DFT results

a-InGaZnO4 model prepared by cooling at 270 K/ps, O atom (bonded to 1 In and 2 Ga; 2.20 Å from the defect) at an O vacancy (charge +2; the missing O was bonded to 2 In and 1 Zn; nearest metals Zn at 2.0 Å, In at 2.0 Å, In at 2.6 Å, Ga at 3.1 Å and Ga at 3.2 Å)
functional: LAK on r2SCAN geometries
remark: such values missed their lab check; a learned potential made the glass
¹⁷O QCC (C_Q): 4.79 MHz

polar tetragonal (P4mm) PbTiO3(001) slab between the (001) faces of two short-circuited palladium electrodes, 17 cation planes thick, ending in PbO, fcc Pd strained to fit the film, abrupt single-domain model
functional: TASK on r2SCAN+rVV10 geometries
remark: not checked against measurements
out-of-plane electric field E_film (negative if opposed to the polarization P): -2.9 MV/cm